## Li4TiVO6 (C2/c)
r²SCAN results
largest spin moment on one atom: 0.950 μB

## rhodochrosite (manganese(II) carbonate), +4.5% [0001]/[112̄0] shear strain
LDA results
remark: not the ground state
largest spin moment on one atom: 4.821 μB
expt.: unstrained MnCO3 (calcite, R-3c): ordered moment = 5 μB (for Mn)

## Cr1 F7 Na4 (No. 216)
PBE+U results
largest spin moment on one atom: 2.920 μB

## Ba1 Mn1 O4 Sc1 (No. 62)
PBE+U results
largest spin moment on one atom: 3.760 μB

## Ba1 Co1 F7 Ga1 (No. 5)
PBE+U results
largest spin moment on one atom: 2.790 μB

## O4 Ti1 V1 (No. 15)
HSE06+D3(BJ)-ATM results
largest spin moment on one atom: 0.843 μB

## MnNb₂O₆ (manganese niobate) (No. 136)
GGA-PBE results
largest spin moment on one atom: 4.558 μB

## K4MnCu3F12 (Cmmm)
PBE+U results
largest spin moment on one atom: 4.520 μB

## C4 La1 Mn4 (No. 86)
GGA-PBE results
largest spin moment on one atom: 0.230 μB

## Cr2 Cu1 Ga1 Se6 (No. 146), uniaxial ε_[0001] = +1%, ε⊥ = 0
HSEsol results
largest spin moment on one atom: 3.083 μB

## Mg1 Mn8 O13 (No. 148)
PBE+U results
largest spin moment on one atom: 4.170 μB

## F6 Mn1 Na2 (No. 225)
HSE06 results
largest spin moment on one atom: 2.884 μB

## CoCr₂O₄ (cobalt chromite) (No. 216), in the unit cell of CoGa₂O₄
GGA-PBE results
largest spin moment on one atom: 2.829 μB

## MnSe, sheet, on the lattice of FeSe
GGA-PBE results
largest spin moment on one atom: 1.541 μB

## Cd1 Cr4 O7 (No. 15)
r²SCAN results
largest spin moment on one atom: 2.940 μB

## Co1 Nb2 O9 Sr3 (No. 5)
r²SCAN results
largest spin moment on one atom: 2.700 μB